Crystal & Space group & System & Method & Result \\
\hline
Zr3Ta3Si2Ge & P-62m & - & DFT-HSE06 & computed band gap E$_{g}$ 0.00 eV \\
hexagonal titanium diboride & - & zinc-on-titanium substitution, 1-in-8 replacement & DFT-r2SCAN & energy of substitution 5.21 eV \\
LaRu(11$\bar{2}$0) & P6$_{3}$/mmc, hexagonal & 7.3 Å thick film & DFT-PBEsol & work function 3.26 eV \\
RhSc$_{3}$Si$_{2}$Y$_{3}$ & P$\bar{6}$2m, hexagonal & - & DFT-r2SCAN & DOS within ~0.4 eV of E$_{F}$ 1.028 states/eV per atom \\